DFT results

- (100)-oriented ordered CoGe0.5Si0.5 surface (P21), 4.5 Å thick film: PBEsol (remark: doubtful: it includes the strain energy of another functional's geometry) surface energy per unit area 1.76 J m⁻²
- SbAs (antimony arsenide) (R3m), (11-20) surface, 10.1 Å thick film: LDA (remark: doubtful: it includes the strain energy of another functional's geometry) surface energy per unit area 0.74 J m⁻²
- (010)-oriented intermetallic NiCu5 surface (Cmmm), 15.9 Å thick film: MACE-MPA-0 (machine-learned potential) surface energy per unit area 1.41 J m⁻²
- (110)-oriented rock-salt sodium chloride surface (Fm-3m), 8.1 Å thick film: PET-MAD-S 1.6 (machine-learned potential) surface energy per unit area 0.39 J m⁻² [observed: NaCl (Fm-3m): surface energy 0.3 J/m² (experimental)]
- zirconium tantalum carbide (ZrTa2C3) (P-3m1), (10-10) surface, 5.6 Å thick film: PBE surface energy per unit area 3.59 J m⁻²
- TiO2 (titanium dioxide) (Pnma), (001) surface, 9.0 Å thick film: PBEsol surface energy per unit area 0.79 J m⁻² [observed: TiO2 (rutile, P42/mnm): mean surface energy 2.2 J/m² (surface enthalpy)]
- (110)-oriented intermetallic W2CoNi surface (Pmmm), 8.6 Å thick film: MACE-MPA-0 (machine-learned potential) surface energy per unit area 2.50 J m⁻²
- cobalt platinum silicide (CoPtSi2) (P21), (001) surface, 4.7 Å thick film: PBE (remark: doubtful: it includes the strain energy of another functional's geometry) surface energy per unit area 0.77 J m⁻²
- InGa2P3 (P63mc), (10-10) surface, 10.2 Å film: AM05 (remark: doubtful: it includes the strain energy of another functional's geometry) surface energy per unit area 0.60 J m⁻²
- TiMoN (I41md), (110) surface, 4.4 Å film: PBE (remark: doubtful: it includes the strain energy of another functional's geometry) surface energy per unit area 2.68 J m⁻²
- (001)-oriented intermetallic CdAl5 surface (P2/m), 14.4 Å thick film: PET-OMAD-S (machine-learned potential) surface energy per unit area 0.93 J m⁻²
- (11-20)-oriented ordered Mg0.5Zn0.5Se surface (P3m1), 8.3 Å thick film: PBE+D3(BJ) (remark: doubtful: it includes the strain energy of another functional's geometry) surface energy per unit area 0.55 J m⁻²